Simulation summary

DFT-r2SCAN run on silicon dioxide (Pna21, orthorhombic), (010)-oriented surface, t_film = 10.7 Å finished: surface formation energy = 2.2 J m-2 [measured: SiO2 (amorphous, fused silica): mean surface energy = 0.3 J/m² (approximate, solid-vapour)]